First-principles data

formula; system; theory; remark; result
a 2-atom Rh cluster on Si(111), with one H on each top Si atom; lowest form found, including any reaction with the surface; HSE06+D3(BJ)//r²SCAN+rVV10; "the same calculation in r2SCAN+rVV10 missed its lab check; an atom lies within the surface; the lowest form lies wholly beneath the top layer; it reacts with the surface, and a lower structure may well be missing"; "energy released per atom when isolated adatoms aggregate into the cluster (positive if exothermic) 0.34 eV; per-atom atomisation energy of the adsorbed cluster into gas-phase atoms, leaving the clean slab 4.57 eV"
Sb6/Pt(111); best structure from the search, no reaction with the substrate; PBEsol; "the same calculation in r2SCAN+rVV10 missed its lab check; a larger cell may hold a lower, longer shape"; "energy released per atom when isolated adatoms aggregate into the cluster (positive if exothermic) -0.49 eV; reaction energy for cluster(N) → cluster(N−1) + isolated adatom, all adsorbed -0.77 eV; per-atom atomisation energy of the adsorbed cluster into gas-phase atoms, leaving the clean slab 4.65 eV; fragmentation energy into adsorbed clusters of 4 and 2 atoms -0.96 eV; fragmentation energy into adsorbed clusters of 3 and 3 atoms -1.17 eV"